DFT results

formula  symmetry  case  method  remark  result
buckled-dimer Si0.5Ge0.5(100)p(2×2) surface without adsorbates  -  I atom (bonded to Si, and to Si of the surface) of intact adsorbed SiH2I2, coverage 0.82 × 10¹⁴ cm⁻²  HSE06 ΔSCF on r²SCAN+rVV10 geometries  its lab check passed, but had no case like this; one random arrangement of the alloy; at best metastable, as a reacted form is lower  I 3d5/2 binding energy (referenced to the vacuum level of the adsorbate-free surface, calibrated to one measured line) 625.88 eV
a shorted capacitor of wurtzite Al0.86B0.14N (0001) between N-ended TaN(111) electrodes  -  8 cation planes thick, ordered alloy with zigzag chains of the rarer cation, rock-salt TaN strained to fit the film, single domain  PBEsol with a finer k-mesh on r²SCAN+rVV10 geometries  the same calculation in r2SCAN+rVV10 missed its lab check; an electrode reconstructed; an interface reacted; includes any change in the interface's bonding  electron barrier with polarization pointing away from the electrode minus that with it pointing toward the electrode -0.60 eV
Al on Hf's site near the interface of amorphous HfO2 on amorphous InGaZn4O7  -  1.0 Å into the amorphous HfO2 from interface 1, at a site bonded to 5 O  HISS  one site in one model; shallow levels aren't counted  lowest-formation-energy charge state with the Fermi level at the valence band edge of amorphous InGaZn4O7 1 e; stable defect charge for the Fermi level at the bottom of the conduction band of amorphous InGaZn4O7 -1 e
bare AlN(10-10)  -  band of the C-H stretch of CH3 bonded to Al and Si (one mode per cell) at the reacting site after the step SiMe3(NMe2) → SiMe3* + NMe2*, 0.9 nm² cell  r²SCAN+rVV10  not checked against measurements; the product may have lower forms  IR intensity per cell with the field normal to the surface 0.1 km/mol
MgZn7Se8  F-43m, #216  substitutional strontium impurity at the magnesium site, atomically ordered alloy, each species in equilibrium with its pure elemental phase  rev-vdW-DF2 with HSE06 band edges  not converged with the cell's size; not checked against measurements  formation energy (EF = Eg/2) 0.24 eV; q minimizing the formation energy E_f(q) at EF = Eg/2 above the VBM 0.00 e
amorphous ternary oxide containing indium and zinc in a mole ratio of 1 to 5  -  O atom (bonded to 4 Zn at 1.97 to 2.04 Å), melt-quench model no. 6, without defects  r2SCAN meta-GGA  such values missed their lab check; a learned potential made the glass  ¹⁷O QCC (C_Q) 2.72 MHz; quadrupole asymmetry parameter η 0.74
V-substituted β-Ga2O3 (C2/m, V on Ga sites, V/(V+Ga) = 4.17 at.%, 1.6×10²¹ cm⁻³)  -  dopants: neutral and periodic, site neighbors: 6 O, lattice: undoped r2SCAN, site symmetry: m, SOC: off  LAK on r²SCAN geometries  not checked against measurements  CB velocity ratio (doped/undoped, corrected for zone folding, at the EF expected for 1 e⁻ per dopant) 0.97; unfolded conduction-band spectral weight at the Fermi level expected for one electron per dopant 96 %; projection of the conduction band onto V atoms at the Fermi energy for one electron per dopant atom 1.3 %; fraction of the conduction band on the replaced host atom prior to doping, at the filling level for one electron per dopant 2.1 %
H2O2 adsorbed on Co(0001)  -  -  rev-vdW-DF2  some starts fell apart, so it may be short-lived  vibrational zero-point energy change accompanying adsorption 0.01 eV; q_Bader(ads) -0.09 e; work function shift on adsorption at 1 adsorbate per 0.85 nm² 0.00 eV; ω_max of the adsorbate (harmonic) 3499 1/cm
interstitial F in a-InGaZnO4 at a reduced density of 5.53 g/cm³  -  site where it relaxes to a fluoride ion in the -1 charge state, F coordinated to Zn (2.00 Å) and In (2.06 Å), Fermi level at the CBM, relative to ½F2  HSE06 hybrid DFT  a learned potential made the glass; not checked against measurements; one site in one model  formation energy of the defect in the -1 charge state -3.89 eV
bare, distorted (100) surface of cubic TaN  -  Cl atom (bonded to Ta) of intact adsorbed TaCl5, coverage 0.65 × 10¹⁴ cm⁻²  r²SCAN on r²SCAN+rVV10 geometries  the thin slab distorts; the surface is metastable, as it has a lower form  ground-state Bader charge of Cl -0.64 e
amorphous In-Ga-Zn oxide (In:Ga:Zn = 2:3:1)  -  O atom (bonded to 3 Ga; 3.21 Å from the defect) at interstitial H (charge -1; as H on metal; nearest metals Zn at 1.6 Å, Ga at 1.7 Å, Ga at 3.2 Å, Ga at 3.5 Å and Zn at 3.6 Å)  LAK on r²SCAN geometries  such values missed their lab check; a learned potential made the glass; usually not the lowest form at this charge  ¹⁷O QCC (C_Q) 5.79 MHz
Si(100)-(2×1), with one H on each dimer atom, then modified (H replaced by Br: 3.4 per nm²)  -  recoil ejection of SiBr from the surface, kick along the outward normal to the group SiBr as a whole, which has 3 Si-Si bonds to the surface and whose Si lies 2.07 Å below the highest atom, 1.18 nm² cell at 0 K, one trajectory after a recoil of 19.03 eV  r²SCAN molecular dynamics  -  magnetisation integrated within the SiBr group's atomic spheres at t = 9.03 fs 0.00 Bohr magnetons; magnetisation integrated within the SiBr group's atomic spheres at t = 18.41 fs 0.00 Bohr magnetons; magnetisation integrated within the SiBr group's atomic spheres at t = 28.05 fs 0.00 Bohr magnetons; magnetisation integrated within the SiBr group's atomic spheres at t = 38.02 fs 0.27 Bohr magnetons; magnetisation integrated within the SiBr group's atomic spheres at t = 50.13 fs 0.00 Bohr magnetons; magnetisation integrated within the SiBr group's atomic spheres at t = 60.99 fs 0.00 Bohr magnetons
zinc blende GaN with Sr on 16.7% of the cation sites and Sn on 16.7% of the cation sites  -  stress-free, one quasi-random Ga32Sr8Sn8N48 cell  DFT-LDA  not checked against measurements  energy relative to the wurtzite phase 27.6 meV per formula unit
Mo (molybdenum)  Im-3m, #229  pair of substitutional Al and P atoms on the Mo sublattice, 108-site supercell, r = 2.90 Å, lattice-site spacing 2.73 Å, no neighbours of the host in common  PBEsol on rescaled r²SCAN geometries  the same calculation in r2SCAN missed its lab check on indium's pairs in Cu and Ag  Eb (positive if bound) -0.398 eV
rutile tin(IV) oxide  P42/mnm, #136  vacant oxygen site, total magnetization (μB): 0 for q = +2, 1 for q = +1  r2SCAN meta-GGA  -  generalized coordinate change ΔQ, charge states +2/+1 2.99 amu^½ Å; max. atomic displacement, +2/+1 0.14 Å
HfZrO4 (hafnium zirconate)  Pc, #7  substitutional scandium impurity at the hafnium site neighboring a substitutional lanthanum impurity at the zirconium site, defect with net charge 0 in the polar orthorhombic polymorph, (001) planes occupied alternately by hafnium and zirconium  r2SCAN meta-GGA  such values missed their lab check  O 1s XPS binding energy shift from the pristine host (initial-state approximation, one atom 4.0 Å away from the defect center) -0.16 eV; O 1s XPS binding energy shift from the pristine host (initial-state approximation, one atom 4.2 Å away from the defect center) -0.17 eV; O 1s XPS binding energy shift from the pristine host (initial-state approximation, one atom 5.3 Å away from the defect center) 0.42 eV
amorphous In-Ga-Zn-O (In:Ga:Zn = 3:2:1)  -  Ga atom (bonded to 4 O; 3.96 Å from the defect) at an O vacancy holding one H (charge +1; as H on metal; the missing O was bonded to 1 In, 1 Ga and 2 Zn; nearest metals In at 2.0 Å, Zn at 2.1 Å, Zn at 2.3 Å, Ga at 2.5 Å and In at 3.6 Å)  r2SCAN meta-GGA  not checked against measurements; a learned potential made the glass; includes a lasting rearrangement of the glass; without the cell's charged background, about 0.2 eV higher per unit of positive charge; with the core hole its sign may differ  initial-state contribution to the Ga 1s binding energy shift from the average over Ga atoms in the defect-free film 0.33 eV; Ga 1s binding energy shift in the initial-state approximation, relative to the same atom without the defect 0.11 eV
hydroxylated wurtzite ZnO(0001), with 5.6 bridging OH per nm²  -  Br atom (in Br3Sn; bonded to Sn) of the adsorbed product of the step O-H* + SnBr4 → O-SnBr3* + HBr, coverage 0.92 per nm²  r²SCAN+rVV10  the slab has an unscreened polarization field; the product may have lower forms  d(Br–Sn) 2.46 Å; height along the surface normal, measured from the adsorbate-free slab's topmost heavy atom 3.9 Å
monoclinic hafnium(IV) oxide  P21/c, #14  interstitial nitrogen neighboring a substitutional silicon impurity at the hafnium site, charge +2, spin 1/2, about C1 symmetry, nucleus: O with 3 Hf at 2.05 to 2.13 Å, 2.51 Å from the atom with the most spin  r²SCAN on HSE06 geometries  in a test radical the isotropic part was over 25% off the all-electron value  isotropic ¹⁷O hyperfine constant A_iso -6.04 MHz; anisotropic ¹⁷O hyperfine coupling constant b (A∥ = a + 2b) -2.35 MHz
cubic zinc monoselenide  -  substitutional nitrogen impurity at the selenium site, charge state -1, free-carrier scattering neglected, defect concentration 1 × 10²⁰ cm⁻³  HSE06 (partly with r²SCAN force constants) + T-matrix and Boltzmann transport  the same calculation in r2SCAN missed its lab check on dopants that give free carriers  κ_lat at 300 K with the defects modeled as pure mass disorder 16.0 W/m·K
shorted capacitor of wurtzite Al0.67Sc0.33N (0001) on Pt(111) and under W(110)  -  8 cation planes thick, ordered alloy with zigzag chains of the rarer cation, fcc Pt and bcc W strained to fit the film, abrupt single-domain model, polarized toward the top interface  PBEsol on r²SCAN+rVV10 geometries  the same calculation in HSE06 missed its lab check; an electrode reconstructed  n-type SBH (polarization away from the interface) 1.50 eV; electron barrier Φe at the interface with positive bound polarization charge 1.16 eV; φBp at the interface where P points from the electrode into the film 1.24 eV; Schottky barrier for holes ΦBp (P toward the contact) 1.57 eV
OH-terminated α-cristobalite SiO2(101) with 4.9 single Si-OH groups per nm²  -  band of the antisymmetric Si-O stretch of OH bonded to Si (one mode per cell) at the reacting site after the step Si-O-H* + HfCl4 → Si-O-HfCl3* + HCl (earlier: SiCl4 binds at O-H and loses Cl as HCl, then H2O replaces the grafted group's Cl with OH, releasing HCl (three times)), slab model with a cell area of 1.6 nm²  rev-vdW-DF2  such values missed their lab check in r2SCAN+rVV10; the product may have lower forms  harmonic frequency 948 1/cm
amorphous In-Ga-Zn-O (In:Ga:Zn = 2:1:3)  -  Zn atom (bonded to 4 O; 2.63 Å from the defect) at an O vacancy (charge 0; the missing O was bonded to 2 In and 1 Zn; nearest metals In at 2.0 Å, Zn at 2.3 Å, In at 2.6 Å, Zn at 2.6 Å and In at 3.0 Å)  r2SCAN meta-GGA  not checked against measurements; a learned potential made the glass; it may ionize in a larger cell; with the core hole its sign may differ  initial-state contribution to the Zn 1s binding energy shift from the average over Zn atoms in the defect-free film 0.05 eV; Zn 1s binding energy shift in the initial-state approximation, relative to the same atom without the defect 0.25 eV
monoclinic (P21/c) Hf0.5Zr0.5O2 with Al on 6.25% of the cation sites and H on 3.12% of the anion sites  -  stress-free, one quasi-random Hf15Zr15Al2O62H2 cell  HSE06 hybrid DFT  not checked against measurements  computed band-gap energy (counting any defect levels) 5.15 eV